HfNb₂Mo₅ in I4/mmm | DFT (PBEsol) (remark: without LO-TO splitting) | ω_max(Γ): 251 1/cm
BaMg₂Ag₄ in I4/mmm | r2SCAN meta-GGA (remark: doubtful) | electronic density of states near the Fermi level (within about 0.2 eV): 0.311 states/eV per atom
Ti₂SiO₆ in C2 | r2SCAN meta-GGA | mixing enthalpy with respect to P3221 SiO₂ and P3221 TiO₂: 6.989 meV atom⁻¹
Ir2InGe in P4/mmm | MS2 | electronic density of states near the Fermi level (within about 0.2 eV): 0.264 states/eV per atom | average Fermi velocity: 7.679 10⁵ m/s
PbMg₃SeTe₃ in P3m1, lattice parameters set to HgMg₃SeTe₃ values | DFT (PBEsol) | calculated smallest direct gap: 1.637 eV
PdTe2 in P-3m1, -2% uniaxial strain along [11-20] | LDA+SOC | electronic density of states near the Fermi level (within about 0.2 eV): 0.511 states/eV per atom | average Fermi velocity: 5.959 10⁵ m/s
rock-salt HfN, uniaxial strain ∥ [111]: +2.4%, transverse dimensions constant | PBEsol+SOC | calculated band-gap energy: 0.00 eV; vs experiment: unstrained HfN (Fm-3m): band gap = 0 eV (a metal, no gap)
Pb3Cd2S5 in R-3m | r2SCAN meta-GGA | volume per atom: 23.9 Å³ per atom